Calculated properties

We ran DFT-r2SCAN on monoclinic Ca4H6BrCl (C2/m) (-0.75% (010) biaxial strain) and found that its lowest optical phonon at the zone centre (negative if imaginary) is 99.88 cm⁻¹, its mean electronic relative permittivity is 4.304 and its long-wavelength refractive index (mean over directions) is 2.075.
We ran PET-OMat-S (machine-learned potential) on trigonal Zr4Ge2CN (P-3m1) and found that its lowest optical phonon at the zone centre (negative if imaginary) is 76.62 cm⁻¹.
When orthorhombic ZrV3B4 (Pmm2) is calculated with PET-OMat-S (machine-learned potential), the lowest optical phonon at the zone centre (negative if imaginary) is 156.1 cm⁻¹.
We ran WC on monoclinic Ba2C2Te (C2/m) and found that its lowest optical phonon at the zone centre (negative if imaginary) is 69.43 cm⁻¹.
We ran DFT-PBEsol on tetragonal LaIrAs (I41md) (-1% (100) biaxial strain) and found that its lowest optical phonon at the zone centre (negative if imaginary) is 58.19 cm⁻¹.
When tetragonal Co2NiAl3 (P4/mmm) is calculated with DFT-HSE06, the lowest optical phonon at the zone centre (negative if imaginary) is 171.4 cm⁻¹.
When hexagonal CdSe (+1% (10-10) biaxial strain) is calculated with DFT-PBEsol, the lowest optical phonon at the zone centre (negative if imaginary) is 33.90 cm⁻¹.
When orthorhombic InGa2SbAs4 (Pmm2) (at the lattice parameters of InGa2AlAs4) is calculated with DFT-r2SCAN, the lowest optical phonon at the zone centre (negative if imaginary) is -59.60 cm⁻¹.
When L21 ZrPd2Sn is calculated with DFT-HSE06, the lowest optical phonon at the zone centre (negative if imaginary) is 89.05 cm⁻¹.
We ran DFT-PBEsol on orthorhombic Ca6PtAg (Amm2) ([010] axis strained uniaxially by +2.25%) and found that its lowest optical phonon at the zone centre (negative if imaginary) is 55.93 cm⁻¹.
When tetragonal RuNiCuAl2 (I4mm) is calculated with SevenNet-l3i5 (machine-learned potential), the lowest optical phonon at the zone centre (negative if imaginary) is 113.1 cm⁻¹.
When LaHS2 (P21/m) (-3% uniaxial strain along [100], other dimensions held) is calculated with DFT-PBEsol, the lowest optical phonon at the zone centre (negative if imaginary) is -190.0 cm⁻¹.
When tetragonal TiNi6Cd (P4/mmm) is calculated with PET-OMat-S (machine-learned potential), the lowest optical phonon at the zone centre (negative if imaginary) is 106.6 cm⁻¹.
When tetragonal Ta4WCr (P4/mmm) is calculated with DFT-r2SCAN, the lowest optical phonon at the zone centre (negative if imaginary) is 29.92 cm⁻¹.
When rhombohedral CaNiCu2 (R3m) is calculated with DFT-PBEsol, the lowest optical phonon at the zone centre (negative if imaginary) is 91.55 cm⁻¹, the resistivity from phonons at 300 K (in the basal plane) is 4.710 μΩ cm, the resistivity from phonons at 300 K (along c) is 15.85 μΩ cm, the electron-phonon coupling constant λ is 0.174 and the electrons' mean free path at 300 K is 19.88 nm.
When trigonal BaIrRhO6 (P312) ([0001] axis strained uniaxially by -0.5%) is calculated with DFT-HSE06, the lowest optical phonon at the zone centre (negative if imaginary) is 81.83 cm⁻¹.
We ran vdW-DF3-opt1 on monoclinic BSH (P21/m) and found that its lowest optical phonon at the zone centre (negative if imaginary) is 60.90 cm⁻¹.
When tetragonal MoAg2Cu (I4/mmm) is calculated with DFT-r2SCAN, the lowest optical phonon at the zone centre (negative if imaginary) is 128.5 cm⁻¹.
We ran DFT-HSE06 on tetragonal YTi2N3 (I4/mmm) and found that its lowest optical phonon at the zone centre (negative if imaginary) is 174.0 cm⁻¹.
We ran DFT-PBEsol on rhombohedral Mg2Cd3S4Se (R3m) (-1.5% (10-10) biaxial strain) and found that its lowest optical phonon at the zone centre (negative if imaginary) is 25.15 cm⁻¹.
When B1 InP (ε_biax = +1% in the (110) plane, all other strains zero) is calculated with DFT-HSE06, the lowest optical phonon at the zone centre (negative if imaginary) is 128.3 cm⁻¹.
We ran PET-OMat-S+D3(BJ) (machine-learned potential) on monoclinic B2BrI5 (Pm) (P = 8 GPa) and found that its lowest optical phonon at the zone centre (negative if imaginary) is 43.18 cm⁻¹.
When orthorhombic Pb3CdTe4 (Pmmm) (+2% (001) biaxial strain) is calculated with BEEF-vdW, the lowest optical phonon at the zone centre (negative if imaginary) is -55.87 cm⁻¹.
When tetragonal Y2ZnAl (P4/mmm) is calculated with PET-OMAD-S (machine-learned potential), the lowest optical phonon at the zone centre (negative if imaginary) is 112.8 cm⁻¹.
When rhombohedral Na2MoBr6 (R-3) is calculated with r²SCAN+rVV10, the lowest optical phonon at the zone centre (negative if imaginary) is 31.36 cm⁻¹.
We ran PET-OMat-S (machine-learned potential) on tetragonal HfAg2 (P4/nmm) (P = 5 GPa) and found that its lowest optical phonon at the zone centre (negative if imaginary) is 62.76 cm⁻¹.
When hexagonal Ta4Nb3 (P6/mmm) (ε_biax = -3.6% in the (0001) plane, all other strains zero) is calculated with DFT-r2SCAN, the lowest optical phonon at the zone centre (negative if imaginary) is 94.02 cm⁻¹.
When orthorhombic FrNiH (Cmcm) (at the lattice parameters of FrPdH) is calculated with DFT-r2SCAN, the lowest optical phonon at the zone centre (negative if imaginary) is 15.97 cm⁻¹.
We ran DFT-HSE06 on ZnPbHg2SeTe3 (Pmm2) and found that its lowest optical phonon at the zone centre (negative if imaginary) is -32.26 cm⁻¹.
When C54 TiSi2 (Fddd) (-2.4% biaxial strain in the (001) plane) is calculated with DFT-HSE06, the lowest optical phonon at the zone centre (negative if imaginary) is 205.1 cm⁻¹.
When cubic CaYCuAl (F-43m) is calculated with DFT-HSE06, the lowest optical phonon at the zone centre (negative if imaginary) is 69.26 cm⁻¹.
We ran DFT-r2SCAN on tetragonal YCuOSe (P4/nmm) (P = 10 GPa) and found that its lowest optical phonon at the zone centre (negative if imaginary) is 84.75 cm⁻¹, its mean electronic relative permittivity is 7.148, its long-wavelength refractive index (mean over directions) is 2.674 and its birefringence (extraordinary less ordinary index) is -0.184.